First-principles data

## threefold vacancy beside Al in polar HfO2 at Δμ(O) = −4 eV
hybrid DFT (HSE06) results
thermal depth of the first trapped electron: 1.74 eV
relaxation energy E_rel of the first electron: 1.18 eV
EB: 1.33 eV

## HgU2O7 (space group R-3m)
r2SCAN+rVV10 results
magnetic moment: 0.00 μB/atom

## PaPO (space group P4/nmm)
DFT (r2SCAN) results
E_form: -2.48 eV atom⁻¹

## BeGa2Br4 (space group P212121)
r2SCAN+rVV10 results
atomic volume: 27.0 Å³ per atom

## Ge, doped with 10^20.02 cm⁻³ Ga, grown at 750 °C
Our DFT code (r2SCAN) results
remark: an upper limit
log₁₀ of the concentration of compensating charges in cm⁻³: 12

## Pb3TiO6 (space group R3)
hybrid DFT (HSE06) results
computed band gap Eg: 2.43 eV

## (110)-oriented CaPdH surface (space group P4/mmm)
DFT (r2SCAN) results
workfunction: 2.65 eV

## (101)-oriented Ir3Si surface (space group I4/mcm)
DFT (r2SCAN) results
surface energy σ: 2.46 J/m²

## ATO-type AlPO4 at 312 K and 3.5 bar, CF4 alone
Our DFT code (r2SCAN-D4) results
negative of the adsorption enthalpy: 33.3 kJ mol⁻¹

## Mg3BeAl8O16 (space group P63mc)
DFT (r2SCAN) results
computed band gap Eg: 6.28 eV

## hexagonal OsB2, H_i defect
DFT (r2SCAN) results
H binding energy (one added atom): -1.93 eV
effective volume of one added hydrogen atom: 3.4 Å3
Δμ_tot of the cell upon incorporation of a single H atom: 0.00 Bohr magnetons

## TlInCl4 (space group I-42m)
r2SCAN+rVV10 results
E_form: -1.34 eV atom⁻¹

## Ba2ScNbO6 (space group P4/mmm)
DFT (r2SCAN) results
magnetic moment: 0.00 μB/atom

## Ca4Y6Pt7Si3 (space group Amm2)
r2SCAN+rVV10 results
atomic volume: 22.2 Å³ per atom

## (111)-oriented Pt5InP surface (space group P4/mmm)
DFT (r2SCAN) results
surface energy σ: 1.49 J/m²

## Sr2TiGeO6 (space group Fm-3m)
DFT (r2SCAN) results
E_form: -2.98 eV atom⁻¹

## TiNi2Si2 (space group I4/mmm)
DFT (r2SCAN) results
atomic volume: 12.7 Å³ per atom

## GaSe, doped with 10^18 cm⁻³ Cd and 10^20.5 cm⁻³ Te, grown at 575 °C with anion share 1
VASP (PBEsol with hybrid band edges) results
log10 hole carrier concentration (cm-3): 16.31
acceptor binding energy: 0.177 eV
log₁₀ of the concentration of compensating charges in cm⁻³: 17.52
supersaturation Δμ: 0.459 eV

## MgPd2Sb (space group Fm-3m)
DFT (r2SCAN) results
ρ_calc: 8.72 g/cm3
crystal binding energy relative to isolated atoms: 3.71 eV atom⁻¹
density of states at the Fermi level: 0.30 per eV per atom

## Zn knocked out of GaP at −2.5% strain
PBEsol Born-Oppenheimer dynamics results
displacement energy Ed: 6.58 eV

## GaSb, doped with 10^20.3 cm⁻³ Be, grown at 600 °C with anion share 0.8
Our DFT code (r2SCAN) results
log10 hole carrier concentration (cm-3): 20.30
acceptor binding energy: 0.00997 eV
log₁₀(solubility/cm⁻³): 20.51
supersaturation Δμ: -0.145 eV

## AcPt (space group Fm-3m)
DFT-PBE results
ρ_calc: 11.66 g/cm3
energy relative to competing phases: -116 meV per atom
crystal binding energy relative to isolated atoms: 5.76 eV atom⁻¹
density of states at the Fermi level: 0.49 per eV per atom

## Na2MgBeH6 (space group Fm-3m)
hybrid DFT (HSE06) results
computed band gap Eg: 2.79 eV

## garnet phosphor {Y12}[Al8](Al12)O48 activated with cerium
VASP (LDA) results
Eem: 2.376 eV
phonon broadening at 300 K: 225 meV